Computed values

crystal & symmetry & system & theory & remark & ²⁹Si isotropic hf coupling (A$_{xx}$ + A$_{yy}$ + A$_{zz}$)/3 [MHz] & anisotropic HF interaction constant b for ²⁹Si (defined by A∥ = a + 2b) [MHz] \\
\hline
diamond cubic Si & Fd-3m & Ga on Si's site next to Se on Si's site, charge 0, spin 1/2, about C3v symmetry, nucleus: Si with 4 Si at 2.35 to 2.36 Å, 3.72 Å from the atom with the most spin, mean of 6 alike & PBEsol on HSE06 geometries & probably depends on the cell's size; the isotropic part lacks core polarization & -13.1 & -0.62 \\